Computed values

We ran DD-r2SCAN on C on O's site next to W on Hf's site in monoclinic HfO2 in P21/c (in its lowest form at each charge) (remark: not checked against measurements) and found that its P_min (q = 0), lowest principal value of the elastic dipole tensor P_ij (P > 0 for expansion) is -3.1 eV, its intermediate eigenvalue of the elastic dipole tensor in charge state 0 (positive for lattice expansion) is -2.0 eV and its highest principal component of the elastic dipole tensor, P_max (charge state 0, positive for expansion of the host) is 2.6 eV.
We ran RPBE//rev-vdW-DF2 on the reaction Ru(C2H5)(Cp)* → Ru(C2H5)* + (Cp)* on Ru(10-11) (remark: an adsorbate's ring lies on the surface, and has nearly left its metal; the barrier may be too low, as DFT didn't follow the whole path) and found that its E_TS − E_IS, with the adsorbed reactant as initial state is 0.01 eV.
We ran r2SCAN ΔSCF on an In atom (with a share of the trapped electrons; neighbours O at 2.11, 2.18, 2.24, 2.33 and 2.38 Å; nearest metal Ga at 2.65 Å; 1.95 Å from the defect) at an O vacancy with one H 2.9 Å away (charge -1; as H on metal; the missing O was bonded to 2 In, 1 Ga and 1 Zn; the metals nearest to the vacant site are Ga at 1.6 Å, In at 1.9 Å, Zn at 2.3 Å, In at 2.3 Å and Zn at 3.0 Å) in non-crystalline In–Ga–Zn oxide with [In]:[Ga]:[Zn] = 2:1:1 (remark: not checked against measurements; a learned potential made the glass; it may ionize in a larger cell; metals trap two of the electrons, and in HSE06 such forms are almost never as stable as charge +1; without the cell's charged background, about 0.2 eV higher per unit of positive charge) and found that its In 3d core-level shift (CLS) from the mean In binding energy in the pristine film is -0.68 eV.
When an O atom (bonded to 1 In, 1 Ga and 1 Zn; 2.73 Å from the defect) at an O vacancy (charge 0; the missing O was bonded to 3 In; nearest metals In at 1.4 Å, In at 2.1 Å, In at 2.2 Å, Ga at 3.1 Å and Zn at 3.3 Å) in amorphous In-Ga-Zn oxide (In:Ga:Zn = 2:3:1) is calculated with DFT (r2SCAN) (remark: not checked against measurements; a learned potential made the glass; with the core hole its sign may differ), the O 1s binding energy shift without final-state effects, relative to the O average in the defect-free film is -0.33 eV and the initial-state O 1s core-level binding energy shift relative to the same atom in the defect-free structure is 0.32 eV.
We ran optB88-vdW//rev-vdW-DF2 on the reaction NH3* → NH2* + H* on Rh(111) precovered with 11.9 F per nm² (1.01 nm² cell) (remark: the same calculation in rev-vdW-DF2 missed its lab check on clean surfaces' barriers) and found that its E_TS − E_IS, with the adsorbed reactant as initial state is 2.73 eV and its difference in gas-referenced transition-state energy between the covered and clean surfaces (covered − clean) is 0.06 eV.
When the post-reaction complex of the abstraction Zn(C2H5)2 + O → Zn(CH3CH)(C2H5) + OH in the gas phase (triplet) is calculated with r2SCAN-D4//ωB97X-D3(BJ) (remark: not checked against measurements), the enthalpy minus the summed enthalpies of the isolated reactants, all at 298 K is -242.9 kJ mol⁻¹.
We ran hybrid DFT (HSE06) on an O vacancy in the near-interface region of Al-doped HfO2/SiO2 on Si(001) (0.8 Å into the amorphous SiO2 from interface 2, the first interface of SiO2 with HfO2, total charge 0, reaction: Si-Si + H2 → Si-H + H-Si) (remark: one path at one site in one model; an end point may not be fully relaxed; may include a change elsewhere in the stack; the path dips below its end; not checked against measurements) and found that its energy of reaction (final minus initial state) is -0.18 eV.
When nitrogen trapped by the aluminum vacancy in Al3Ni2 in P-3m1 (the lowest of the inequivalent Al sites, N next to 4 Al, one Ni atom moved from its own site to a site of Al) is calculated with PBEsol on rescaled r2SCAN geometries (remark: not checked against measurements; the lowest interstitial has a host atom off its site, which may take a high barrier to reach; in the undisturbed crystal it would dissolve less, bind to vacancies more strongly and perhaps move faster; includes the vacancy's move to another kind of site), the interstitial N–vacancy binding energy without zero-point correction (positive = attractive) is 1.03 eV and the energy released when the vacancy captures an interstitial N atom (positive if exothermic, with r²SCAN zero-point correction) is 1.02 eV.